Computed values

r2SCAN on HSE06 geometries run on monoclinic ZrO2, O vacancy defect, charge +1, spin 1/2, on the O site with 3 Zr at a mean 2.09 Å, about C1 symmetry, nucleus: O with 3 Zr at 2.06 to 2.12 Å, 3.63 Å from the atom with the most spin finished: quadrupole coupling eQVzz/h of ¹⁷O = 0.81 MHz, net spin on the atom (in its Voronoi cell) = 0.040 electrons
transition-state theory with Eckart tunneling on ωB97M-V//ωB97X-D3(BJ) run on Al(CH3CH)(C2H5)2 + H2O abstraction channel of the gas-phase Al(C2H5)3 + OH reaction (remark: in ωB97M-V at 300 °C it's limited by collisions, so only an upper bound; overstated, as the saddle lies below the reactants; the pair may be trapped as a complex) finished: log10 of the rate constant in cm³ molecule⁻¹ s⁻¹ (100 °C, high-pressure limit) = -9.2, log10 of the rate constant in cm³ molecule⁻¹ s⁻¹ (200 °C, high-pressure limit) = -9.2, log10 of the rate constant in cm³ molecule⁻¹ s⁻¹ (300 °C, high-pressure limit) = -9.1, log10 of the rate constant in cm³ molecule⁻¹ s⁻¹ (400 °C, high-pressure limit) = -9.1
LAK on r2SCAN geometries run on a-InGaZnO4, Zn atom (bonded to 5 O; to 4 O without the defect; 2.74 Å from the defect) at interstitial H (charge -1; as a hydroxyl; nearest metals Ga at 2.5 Å, Zn at 2.7 Å, In at 3.0 Å, In at 3.2 Å and Zn at 3.6 Å) (remark: such values missed their lab check; a learned potential made the glass; metals trap two of the electrons, and in HSE06 such forms are almost never as stable as charge +1; includes a lasting rearrangement of the glass) finished: quadrupole coupling C_Q of ⁶⁷Zn = 20.7 MHz
transition-state theory on HSE06-D3(BJ)//r2SCAN+rVV10 with a ωB97M-V cluster correction run on hydroxylated α-cristobalite SiO2(101) with 4.9 single silanols per nm², reaction O-MoCl4* + H2O → O-MoCl3(OH)* + HCl (co-reactant's ligand exchange; following O-H* + MoCl5 → O-MoCl4* + HCl; the grafted Mo is bonded to one O of the surface), 1.63 nm² cell (remark: r2SCAN+rVV10 missed its lab check on barriers; a lower path may exist; the products lie above the transition state) finished: log10 of the rate of crossing the barrier in s⁻¹ (from the gas at 1 Torr, per free site, 200 °C) = 0.8, log10 of the rate of crossing the barrier in s⁻¹ (from the gas at 1 Torr, per free site, 300 °C) = 0.8, log10 of the rate of crossing the barrier in s⁻¹ (from the gas at 1 Torr, per free site, 400 °C) = 0.8, log10 of the rate constant of crossing the barrier in s⁻¹ (from the adsorbed state, 100 °C) = -0.2, log10 of the rate constant of crossing the barrier in s⁻¹ (from the adsorbed state, 200 °C) = 2.4, log10 of the rate constant of crossing the barrier in s⁻¹ (from the adsorbed state, 300 °C) = 4.2
PBE0-D3(BJ)//ωB97X-D3(BJ) run on gas-phase formation of Ir(SiH3)(CO)3 and SiH3CH2CHCH2 from Ir(CH2CHCH2)(CO)3 and Si2H6 by silylation (remark: not checked against measurements) finished: reaction enthalpy at 298 K = -16.9 kJ/mol
r2SCAN with a full core hole run on amorphous ternary oxide containing indium and zinc in a mole ratio of 1 to 1, O atom (neighbours Zn at 2.01 Å (which has 4 O), Zn at 2.05 Å (4 O), In at 2.18 Å (6 O), In at 2.19 Å (6 O)), defect-free, quenched sample 1, 1 eV broadening, energy scale calibrated to ZnO's measured peak (remark: such values missed their lab check; a learned potential made the glass) finished: onset of the O K-edge absorption (where the cross-section reaches 0.25 Mb) = 531.66 eV, centroid of the O K-edge absorption (over 528 to 548 eV) = 538.40 eV, peak energy of the O K-edge absorption (1st of 2 peaks) = 533.2 eV, peak energy of the O K-edge absorption (2nd of 2 peaks) = 537.2 eV
HSE06 run on monoclinic (P21/c) ZrO2 with Nd on 6.25% of the cation sites and compensating vacancies on 1.56% of the O sites, stress-free, one quasi-random Zr30Nd2O63 cell finished: mean static permittivity (at fixed strain) = 19.8, lowest principal static permittivity (at fixed strain) = 16.8, middle principal static permittivity (at fixed strain) = 20.5, highest principal static permittivity (at fixed strain) = 21.9
CCSD(T)//ωB97X-D3(BJ) run on gas-phase dissociative ionization e⁻ + Bi(NMe2) → Bi⁺ + NMe2 + 2 e⁻ (remark: not checked against measurements; a ground state's spin is unsure; an atom's spin-orbit lowering may be too small) finished: thermochemical threshold energy at 0 K = 8.77 eV
r2SCAN + T-matrix and Boltzmann transport run on zinc-blende GaP (F-43m, cubic), Mo dopant on a Ga site, charge +1, 2 unpaired electrons, no free-carrier scattering, 1e20 defects/cm³ (remark: this method missed its lab check on dopants that give free carriers; the defect's scattering is probably a little low; leaves out scattering by the defect's spin or reorientation) finished: mean phonon-defect scattering rate from the force-constant change alone (0.5 THz) = 0.0058 ns⁻¹, mean phonon-defect scattering rate from the force-constant change alone (1 THz) = 0.11 ns⁻¹, mean phonon-defect scattering rate from the force-constant change alone (1.5 THz) = 0.68 ns⁻¹, mean phonon-defect scattering rate from the force-constant change alone (2 THz) = 2.9 ns⁻¹, mean phonon-defect scattering rate from the force-constant change alone (3 THz) = 21 ns⁻¹
LAK on r2SCAN geometries run on amorphous In-Ga-Zn oxide (In:Ga:Zn = 3:1:1), O atom (bonded to 2 In and 1 Ga at 1.88 to 2.22 Å), defect-free, quenched sample 4 (remark: such values missed their lab check; a learned potential made the glass) finished: quadrupole coupling C_Q of ¹⁷O = 2.88 MHz
scalar-relativistic r2SCAN run on isolated system of one neutral magnesium atom and one neutral copper atom, lowest electronic state found finished: highest occupied orbital energy (1 Å apart) = -3.72 eV, highest occupied orbital energy (1.1 Å apart) = -3.64 eV, highest occupied orbital energy (1.2 Å apart) = -3.63 eV, highest occupied orbital energy (1.3 Å apart) = -3.65 eV, highest occupied orbital energy (1.4 Å apart) = -3.67 eV, highest occupied orbital energy (1.5 Å apart) = -3.71 eV
rev-vdW-DF2 run on reaction H2O* + I* → HI* + OH* on Al-terminated γ-TiAl(110) (remark: this method missed its lab check; a lower minimum lies just before the saddle) finished: activation barrier from the separately adsorbed reactants = 0.57 eV